Simulation summary

In experiments on Si0.5Ge0.5 (alloy, amorphous), the optical gap is 1.45 eV (film, hydrogenated a-Si,Ge:H, about 50 at.% Ge, glow discharge, Tauc plot).
Task: estimate the HSE06@PBE result for 2H-Si0.5Ge0.5.
Answer: calculated band-gap energy 1.0 eV

Q: What does r2SCAN give for the (110) face of tetragonal Ir-Rh-Al compound IrRhAl2 in #123 (t_film = 8.4 Å)?
A: The average DOS within approximately ±0.2 eV of the Fermi level is 0.405 states/eV per atom.

Task: estimate the PW91 result for the point defect C_S^{0} in Nb2SC MAX phase (32-atom supercell, referenced to the pure elements) (remark: doubtful: it includes the strain energy of another functional's geometry).
Answer: formation enthalpy 1.4 eV

Task: estimate the PBEsol result for rhombohedral YLu2ScO6 (yttrium lutetium scandium oxide) in #146.
Answer: bulk modulus B 133 GPa

Task: estimate the PBEsol result for the (11-20) face of rhombohedral TaNbCN in #160 (t_film = 7.8 Å).
Answer: vacuum work function 4.0 eV

Q: What does r2SCAN give for monoclinic ordered Mg0.5Zn0.5SiN2 in #4?
A: The calculated band-gap energy is 4.0 eV.

Task: estimate the PBEsol result for the (11-20) face of rhombohedral ordered In0.2Ga0.4Al0.4As in #160 (t_film = 4.1 Å).
Answer: CBM depth below vacuum 3.7 eV

Task: estimate the HSE06 result for the (010) face of monoclinic NaAgCo2O4 (sodium silver cobalt oxide) in #12 (t_film = 5.7 Å) (remark: doubtful: the step to a band edge, which was taken from another method's bands, may not hold here).
Answer: CBM depth below vacuum 2.7 eV

Q: What does PBE give for the (010) face of orthorhombic VFeB2 (vanadium iron boride) in #38 (t_film = 4.5 Å)?
A: The γ_surf is 3.7 J/m2.

Task: estimate the PBE result for monoclinic ordered Ge0.375Sn0.5Si0.125 in #8.
Answer: formation energy per atom 0.1 eV atom⁻¹

Task: estimate the WC result for the (110) surface of LiMg2Pt in Fm-3m (6.8 Å film).
Answer: average DOS within approximately ±0.2 eV of the Fermi level 0.446 states/eV per atom

Q: What does revTPSS give for HfZr2CN2 in Imm2?
A: The average DOS within approximately ±0.4 eV of the Fermi level is 0.275 states/eV per atom.